| compound | system | theory | WBI of the Si–Ge bond to the leaving group | IAO net charge q(Si) of the central atom [e] | IAO charge on the leaving Ge [e] | Si-O Wiberg bond order (forming bond) |
|---|---|---|---|---|---|---|
| first transition state in the aqueous oxidation of the Si-Ge bond of Si(GeH3)2(OH)-GeH3 (a cluster model of SiGe) by peracetic acid with HF | 3 further explicit waters, etchant at 1 mol/L, its parts already together, multistep oxidation; at this point: Si-O forms and H transfer | ωB97M-V/SMD//B3LYP-D4 | 0.92 | 0.72 | 0.19 | 0.24 |
| the first transition state in the aqueous cleavage of the Si-Ge bond of Si(GeH3)(OH)2-GeH3 (a cluster model of SiGe) by OH⁻ | 4 further explicit waters, etchant at 1 mol/L, associative path; at this point: Si-O forms | ωB97M-V/SMD//B3LYP-D4 | 0.85 | 1.19 | 0.10 | 0.17 |